Within DFT-r2SCAN, ordered Sr₀.₂₅Ca₀.₇₅Ge (space group Cm) (ε = +2% along [100], all other strain components zero) is found to have a mean distance to the nearest neighbour of 2.875 Å, a shortest distance from Ge to its first shell of neighbours of 2.585 Å and a longest distance from Ge to its first shell of neighbours of 2.614 Å.
Within DFT-PBEsol, CaYIr₄ (space group F4̄3m) (+3% (001) biaxial strain, out-of-plane dimension fixed) is found to have a mean distance to the nearest neighbour of 2.831 Å, a shortest distance from Ca to its first shell of neighbours of 3.122 Å and a longest distance from Ca to its first shell of neighbours of 3.308 Å.